{"formula": "intermetallic MnPd2", "sg": "Pnma, orthorhombic", "xc": "DFT (r2SCAN)", "density [g/cm³]": 9.98, "energy above competing phases [meV/atom]": -14, "cohesive energy [eV/atom]": 4.26, "states at Fermi level [per eV per atom]": 0.20}
{"formula": "silver zinc indium sulfide (AgZn2InS4)", "sg": "Pmn21, orthorhombic", "xc": "DFT (r2SCAN)", "density [g/cm³]": 4.56, "energy above competing phases [meV/atom]": 14, "cohesive energy [eV/atom]": 3.27}
{"formula": "Ag2Zn2Fe(PO4)3", "sg": "Cc", "xc": "DFT (PBEsol)", "density [g/cm³]": 5.18}
{"formula": "magnesium nickel palladium oxide (MgNiPd2O6)", "sg": "Cmmm, orthorhombic", "xc": "r2SCAN+U", "density [g/cm³]": 6.27, "energy above competing phases [meV/atom]": 35}